DFT results

formula; case; functional; remark; shift in adsorption energy vs. the clean surface (positive if weaker) [eV]
CH3OH on Ir(211) precovered with C5HF6O2 (hfac) at 1.6 per nm²; 1.82 nm² cell, hfac: hexafluoroacetylacetonate; r²SCAN+rVV10//rev-vdW-DF2; "the same calculation in rev-vdW-DF2 missed its lab check on clean surfaces; the clean surface's cell may differ in width"; -0.64